DFT results

crystal  symmetry  case  method  remark  result
HfZrTiNi4As4  Pm  Ta incorporated on the Ti sublattice, site fraction 1/4  DFT-r2SCAN  -  electronic DOS in a window of about ±0.4 eV centered on the Fermi energy 0.391 states/eV per atom
Yb3Pt4  R-3  neutral Pt vacancy defect (site 2 of 3), 28 atoms/cell  DFT-PBEsol  doubtful: the average over energy may be far from the value at the Fermi level itself, and can even change the other way  electronic DOS in a window of about ±0.4 eV centered on the Fermi energy 6.861 states/eV per atom
Mo5Cr3N8  P3m1  S incorporated on the N sublattice (site 7 of 8), doped with 12.5% sulfur  DFT-PBEsol  -  electronic DOS in a window of about ±0.4 eV centered on the Fermi energy 0.604 states/eV per atom
ScPtAl  Pnma  neutral Al self-interstitial, 24 atoms/cell  HISS  -  electronic DOS in a window of about ±0.4 eV centered on the Fermi energy 0.363 states/eV per atom
CuZnCr4S8  I-4m2  neutral Cr vacancy, 28-atom cell  DFT-HSE06  -  electronic DOS in a window of about ±0.4 eV centered on the Fermi energy 0.197 states/eV per atom; spin polarisation near the Fermi level 65.21 %; total spin magnetic moment of the cell 16.03 μB; highest spin moment of any atom 2.959 μB
ordered Mg1.5Cd0.5Sc3Ag  I4mm  -  DFT-PBEsol  -  electronic DOS in a window of about ±0.4 eV centered on the Fermi energy 1.050 states/eV per atom; shear modulus (VRH average) 33.12 GPa; isotropic Young's modulus in the Voigt–Reuss–Hill (VRH) scheme 84.78 GPa; highest phonon frequency at q = 0 for the cell used in the calculation 264.1 cm^-1; mixing enthalpy with respect to P4/mmm Mg2Sc3Ag and P4/mmm Cd2Sc3Ag -3.044 meV per atom; ν_VRH 0.280
ordered In0.75Al0.25P  R-3m  neutral H at an interstitial site, 32 atoms/cell  DFT (LDA)  -  electronic DOS in a window of about ±0.4 eV centered on the Fermi energy 0.355 states/eV per atom
ScHCl  R-3m  Lu incorporated on the Sc sublattice, site fraction 1/8  rev-vdW-DF2  -  electronic DOS in a window of about ±0.4 eV centered on the Fermi energy 0.250 states/eV per atom
In3Te2S2  P-1  -  TM  -  electronic DOS in a window of about ±0.4 eV centered on the Fermi energy 0.251 states/eV per atom
WMo2C3  P-62m  Ge incorporated on the C sublattice, site fraction 1/18  DFT-HSE06  -  electronic DOS in a window of about ±0.4 eV centered on the Fermi energy 0.168 states/eV per atom
WC-type MoN  -  -  DFT-PBEsol  -  electronic DOS in a window of about ±0.4 eV centered on the Fermi energy 0.549 states/eV per atom
rock-salt ThC  Fm-3m  B substituting for C, 1 in 16  DFT-HSE06  -  electronic DOS in a window of about ±0.4 eV centered on the Fermi energy 0.334 states/eV per atom
Ba2AuSb  P4/mmm  -  optB88-vdW  -  electronic DOS in a window of about ±0.4 eV centered on the Fermi energy 0.384 states/eV per atom
CaRuIrSi2  I-4m2  neutral Si-on-Ru antisite, 25-atom cell  DFT-PBEsol  -  electronic DOS in a window of about ±0.4 eV centered on the Fermi energy 0.421 states/eV per atom
Ba2Au4Ga3Sn  P-4m2  neutral Ga vacancy defect (4-fold site), 30 atoms/cell  DFT-r2SCAN  -  electronic DOS in a window of about ±0.4 eV centered on the Fermi energy 0.456 states/eV per atom
Ti2C  I41/amd  Zn incorporated on the Ti sublattice, site fraction 1/16  DFT-PBEsol  -  electronic DOS in a window of about ±0.4 eV centered on the Fermi energy 0.606 states/eV per atom
CaCu2O3  Pmmn  In incorporated on the Ca sublattice, site fraction 1/8  HISS  -  electronic DOS in a window of about ±0.4 eV centered on the Fermi energy 0.208 states/eV per atom
Sc2Co7NiAl2  Pm  far pair  DFT-PBEsol  -  electronic DOS in a window of about ±0.4 eV centered on the Fermi energy 1.164 states/eV per atom; spin polarisation near the Fermi level -37.58 %; total spin magnetic moment of the cell 10.74 μB; highest spin moment of any atom 0.951 μB; binding energy E_b of the defect pair (negative for attraction) -0.025 eV
Cu3Au-type VIr3  -  Au incorporated on the vanadium sublattice, site fraction 1/8  r2SCAN+rVV10  -  electronic DOS in a window of about ±0.4 eV centered on the Fermi energy 0.649 states/eV per atom
Hf6InGaN  P3m1  -  rev-vdW-DF2  -  electronic DOS in a window of about ±0.4 eV centered on the Fermi energy 0.838 states/eV per atom
Sr3Ti2AlO9  P-3m1  neutral O vacancy defect (next to 1 Al and 1 Ti), 45 atoms/cell  r2SCAN+rVV10  -  electronic DOS in a window of about ±0.4 eV centered on the Fermi energy 0.259 states/eV per atom
Sr2Au4Al3Ge  P-4m2  neutral Al vacancy (4-fold site), 40-atom cell  DFT-PBEsol  -  electronic DOS in a window of about ±0.4 eV centered on the Fermi energy 0.417 states/eV per atom
Fe4Co2PtNi9  Pmmm  Ga incorporated on the Ni sublattice (site 2 of 5), doped with 11.1% gallium  DFT (LDA)  -  electronic DOS in a window of about ±0.4 eV centered on the Fermi energy 1.052 states/eV per atom; spin polarisation near the Fermi level -55.45 %; total spin magnetic moment of the cell 18.44 μB; highest spin moment of any atom 2.795 μB
CaCo2BP  I4mm  Mn substituting for Co, 1 in 10  optPBE-vdW  -  electronic DOS in a window of about ±0.4 eV centered on the Fermi energy 0.483 states/eV per atom